Simulation summary

crystal & space group & system & theory & surface energy σ [J/m²] \\
\hline
TcRu & P-6m2 & (10-10) surface & DFT (r2SCAN) & 3.0 \\
(011) CuScSe₂ surface & Pnma, no. 62 & - & r2SCAN+rVV10 & 0.6 \\
(100) La₆Ir₂O surface & P2₁/c, no. 14 & - & DFT (r2SCAN) & 0.8 \\
(0001) PrInTe₂ surface & R3̄m, no. 166 & - & r2SCAN+rVV10 & 0.3 \\